Q: What does GGA-PBEsol give for the band of the Si-O stretch of OH bonded to Si (mixed with the motion of the slab's own bonds; the higher in wavenumber of 2 such; 2 modes per cell) at the reacting site after the step O-Hf(C5H5)(OH)2* + H2O → O-Hf(OH)3* + CpH (earlier: HfCp(NMe2)3 binds at O-H and loses NMe2 as HNMe2, then H2O replaces the grafted group's NMe2 with OH, releasing HNMe2 (twice)) on OH-terminated α-cristobalite SiO2(101) with 4.9 single Si-OH groups per nm² (lateral cell size 1.6 nm²) (remark: not checked against measurements; the product may have lower forms)?
A: The infrared intensity (per cell, field normal to the surface) is 65 km/mol.